DFT results

Ti at the Sb position (TiSb) in orthorhombic Sb2Se3 (4c Wyckoff site, 5 Se neighbors, mean distance 2.84 Å) was studied in r²SCAN+rVV10 (remark: this charge state isn't settled), where its Bader charge of the Ti atom in charge state +1 equals 1.68 e, its Bader charge of the Ti atom in charge state 0 equals 1.56 e and its Bader charge of the Ti atom in charge state -2 equals 1.58 e.